Calculated properties

| compound | space group | case | theory | remark | result |
|---|---|---|---|---|---|
| tetragonal YNi₄In₆(301) | I4̄2m, tetragonal | non-spin-polarized | r2SCAN | - | work function 4.14 eV |
| monoclinic BiSc₆Se₃(103̄) | P2₁/m, monoclinic | - | r2SCAN | - | γ_surf 0.81 J/m^2 |
| Mg30CoVO32 | P4/mmm | - | r2SCAN+U | - | volume 9.3 Å3/atom |
| tetragonal CaCu₂O₄ | I4₁/a, tetragonal | element: Cu | PBEsol+U+V (U and V by linear response) | - | PBEsol+U+V band gap 1.21 eV |
| Ba2AcPt | Pnma | - | r2SCAN | - | theoretical density 6.90 g cm⁻³; crystal binding energy relative to isolated atoms 3.86 eV atom⁻¹ |
| monoclinic Ir₄Al₁₃(010) | C2/m, monoclinic | - | r2SCAN | - | γ_surf 1.29 J/m^2 |
| rhombohedral Cs₃AgTe₂ | R3̄c, rhombohedral | - | r2SCAN+rVV10 | - | bulk modulus B 13 GPa |
| Sc5Te4 | I4/m | (110) surface | RPBE | on (110), with the saddle 0.54 eV below the gas | RPBE activation energy for CO₂ dissociation from the gas phase 0.00 eV |